Crystal & Symmetry & System & Functional & Remark & Result & measured \\
\hline
ordered Hg0.5Zn0.5Te & R3m & applied [1-100]–[0001] shear of +1.5% & r²SCAN & - & mean distance to the closest neighbouring atom 2.714 Å; shortest Hg–neighbor distance in the first coordination shell 2.803 Å; longest Hg–X distance (X = first-shell neighbor) 2.824 Å & - \\
N1 Te1 Zr2 & P4/mmm & - & PBE & - & enthalpy of formation -0.1 eV per atom & - \\
Al2 Rh1 Ti1 & R-3m & - & PBE & - & mass density 5.456 g/cm³; mean distance to the closest neighbouring atom 2.652 Å; unit cell dimension a 2.897 Å; avg. NN distance at the Rh site (12 neighbors) 2.740 Å & - \\
indium oxychloride & - & sheet, biaxial in-plane strain ε = -1.2% & PBE & - & EA 5.0 eV & - \\
Ca1 Cr1 Lu2 O6 & R-3 & lattice fixed to that of CaLa2CrO6 & PBE & - & net spin moment 0.2 μ_B/atom & - \\
Hf1 Nb1 O4 & P-4m2 & ε = +2% along [001], all other strain components zero & PBEsol & - & average DOS within approximately ±0.2 eV of the Fermi level 0.652 states/eV per atom; energy relative to the unstrained structure 3.461 meV per atom; uniaxial stress σ (positive in tension) 5.741 GPa & - \\
In1 O3 Sc1 & R32 & - & MS2 & - & computed Eg 3.1 eV & - \\
Cd4 Hf1 O8 Sn1 & P2/m & biaxial ε∥ = +0.5%, (010) plane & PBE & - & longest Cd–X distance (X = first-shell neighbor) 2.705 Å; strain along the (010) plane normal -0.309 % & - \\
ordered Ta0.5Nb0.5N & P3m1 & - & AM05 & - & average DOS within approximately ±0.4 eV of the Fermi level 0.193 states/eV per atom & - \\
CuAu-ordered GaAlAs2 & P-4m2 & - & PBE & - & Hill shear modulus 40.28 GPa; Hill-averaged Young's modulus 99.96 GPa; VRH Poisson's ratio 0.241; hardness (Vickers, empirical estimate) 6.083 GPa; longitudinal sound speed in the polycrystalline material 5.222 km/s & - \\
Ag3CuCl4 & R-3m & - & r²SCAN & doubtful & hole effective mass mh* harmonically averaged over directions 2.025 m_0 & - \\
Bi1 Nb1 O6 Sr2 & I4/m & - & MACE-MPA-0 (machine-learned potential) & - & lowest optical-branch frequency at the BZ center (negative for an imaginary mode) -113.0 cm^-1 & - \\
sellaite (magnesium fluoride) & - & biaxial ε∥ = -1%, (001) plane & PBEsol & - & lowest optical-branch frequency at the BZ center (negative for an imaginary mode) 76.18 cm^-1; mean high-frequency relative permittivity 2.003; n_avg (long-wavelength limit, mean over directions) 1.415; optical anisotropy Δn (ne − no) 0.014 & unstrained MgF2 (P42/mnm): refractive index = 1.38 (approximate), size of the birefringence = 0.012 (single crystal, green light, optically positive); unstrained MgF2 (rutile, P42/mnm): electronic permittivity = 1.9 \\
In3GaSe3S & P3m1 & at 1 GPa & PET-OMAD-S+D3(BJ) (machine-learned potential) & without LO-TO splitting & top zone-centre optical mode 290 cm^-1 & - \\
C1 N1 Nb2 & Cmmm & applied [010]–[001] shear of +1.5% & PBEsol & - & computed Eg 0.0 eV & - \\
K2Zn6O7 & P42/mnm & +1.5% biaxial strain in the (100) plane & r²SCAN & doubtful & hole effective mass mh* harmonically averaged over directions 1.450 m_0 & - \\